First-principles data

Calculations on CuDyPtSc [Pmc2_1, No. 26] with r²SCAN yield a density of 9.74 g/cm³, an energy above competing phases of 39 meV/atom and a states at Fermi level of 0.62 per eV per atom. With the spin-polarised Bethe-Salpeter equation (on G0W0's levels from HSE06), we obtain for CrGaO6Te [P4_2nm, No. 102] an energy of the lowest d-d exciton by the Bethe-Salpeter equation of 1.97 eV. With r²SCAN+U, we obtain for CaCs2O7V2 [P2_1/c, No. 14] a shear modulus of 20 GPa and a Young's modulus of 50 GPa. Calculations on the Ne interstitial in CdHgTe2 [R3m, No. 160] with r²SCAN+rVV10 yield a binding energy of one added Ne atom of -0.40 eV, a volume that one added Ne atom takes up of 8.6 Å³ and a change of the cell's net moment with one Ne atom added of 0.00 μB. Calculations on O3SrZn2 [Cmc2_1, No. 36] with r²SCAN+rVV10 yield a shear modulus of 28 GPa and a Young's modulus of 78 GPa. With r²SCAN+rVV10, with faces that a learned potential relaxed and DFT didn't, we obtain for HgNa2S4Sn [I-4, No. 82] (face: (0 0 1)) a formation energy of a 5 nm particle, from slabs that a learned potential relaxed and DFT didn't of -0.696 eV per atom. With RPBE, we obtain for the (301) face of Pd8Te [I4/mmm, No. 139] an adsorption energy of H by RPBE of -0.43 eV, an adsorption energy of CO by RPBE of -1.592 eV and an adsorption energy of H less that of CO by RPBE of 1.16 eV. Calculations on the (11-3) surface of ZrNi3Si2 [C2/m] (no spin) with r²SCAN yield a work function of 4.64 eV. Calculations on Al9Co2Na [P6/mmm, No. 191] with r²SCAN yield a formation energy of -0.28 eV/atom. Calculations on In2O6SnZn [R3, No. 146] with r²SCAN yield a calculated band gap of 1.89 eV. With r²SCAN, we obtain for Hf4Ni4Si7 [I4/mmm] an elongation of the equilibrium shape of 1, a flatness of the equilibrium shape of 1.06, a share of the equilibrium shape on its main form of face of 25.3 %, a mean surface energy of the equilibrium shape of 1.96 J/m², a formation energy of a 5 nm particle of -0.537 eV per atom and a sphericity of the equilibrium shape of 0.97. Calculations on the (001) surface of CdNi2O4 [I41/amd] with r²SCAN+U+rVV10 (remark: may be polar) yield a surface energy of 1.28 J/m2.